Task: estimate the DFT (PBEsol) result for orthorhombic In2PAs [Ima2, #46].
Answer: E_form -0.19 eV atom⁻¹

Q: What does DFT (PBEsol) give for monoclinic MgNiO2 [C2/m, #12] (remark: not the ground state; doubtful)?
A: The directionally averaged hole effective mass (harmonic mean) is 2.076 mₑ.

Q: What does hybrid DFT (HSE06) give for monoclinic Al6P3As2Sb [Cm, #8]?
A: The calculated smallest valence-to-conduction band gap at the same k-point is 1.562 eV.

Task: estimate the HSE06@PBE result for trigonal HfZrSnS6 [P3m1, #156].
Answer: calculated energy gap 1.75 eV

Q: What does PBE+D3(BJ) give for 1T-PtSe2 [P-3m1] (-3% biaxial strain in the (0001) plane)?
A: The density of electronic states g(E) within roughly 0.2 eV on either side of the Fermi level is 0.240 states/eV per atom, the total energy per atom referenced to zero strain is 21.93 meV atom⁻¹ and the half-trace of the in-plane stress tensor (compression negative) is -5.897 GPa.

Q: What does MACE-MPA-0 (machine-learned potential) give for orthorhombic Fe2PtNi [Cmmm, #65]?
A: The bulk elastic modulus is 195 GPa.

Task: estimate the DFT (PBE) result for Tl-2201 (Tl2Ba2CuO6) [I4/mmm, #139] (+4.5% uniaxial deformation along [110], cell otherwise fixed).
Answer: mean nearest-neighbour distance 2.153 Å, shortest Cu nearest-neighbour distance 1.997 Å and longest Cu bond length in the first coordination shell 1.997 Å

Task: estimate the DFT (r2SCAN) result for a two-dimensional crystal of Ti2SSe3.
Answer: mean nearest-neighbour distance 2.457 Å, vertical distance between the top and bottom atoms 3.088 Å, lattice constant a 6.098 Å, b 7.041 Å and average distance from the Ti site to its 6 nearest neighbors 2.524 Å

Q: What does PET-MAD-S 1.6 (machine-learned potential) give for cubic YP [F-43m, #216]?
A: The shear modulus (VRH average) is 5.18 GPa, the modulus of elasticity (Hill average) is 15.10 GPa, the E − E_rocksalt is 554.6 meV atom⁻¹, the ν (Hill average) is 0.456, the aggregate compressional wave velocity VP is 4.487 km/s and the transverse sound velocity vt of the polycrystalline aggregate is 1.272 km/s.

Q: What does DFT-LDA give for InGa2AlAs4 [Cm] (-1.5% uniaxial strain along [001])?
A: The lattice constant a is 13.46 Å, the b is 4.068 Å, the unit-cell parameter c is 6.913 Å, the theoretical density is 5.179 g/cc, the mean nearest-neighbour distance is 2.443 Å and the shortest As nearest-neighbour distance is 2.397 Å.

Q: What does DFT (PBEsol) give for MgCdO2 [P4/mmm]?
A: The calculated smallest valence-to-conduction band gap at the same k-point is 2.000 eV.

Task: estimate the HSE06@PBE result for trigonal PbZnSSe [P3m1, #156].
Answer: calculated energy gap 1.30 eV